Formula  Space group  Method  E_f [eV per atom]
PdAsSe3  P21/m  r2SCAN+rVV10  -0.2
Mg₆RuTe₂  P6̄2m, hexagonal  DFT-r2SCAN  -0.4
KP5  Pmc21  r2SCAN+rVV10  -0.3
Ba₂MgAg₄Sn₃  P4̄m2, tetragonal  DFT-r2SCAN  -0.4
Sc₃HfPt₂  Pmc2₁, orthorhombic  DFT-r2SCAN  -1.0
Gd₃Ni₁₉B₁₀  C2/m, monoclinic  DFT-r2SCAN  -0.4
AuZn₂Sn  Cm, monoclinic  DFT-r2SCAN  0.0
La₃Zn₂Si₃  Cmcm, orthorhombic  DFT-r2SCAN  -0.7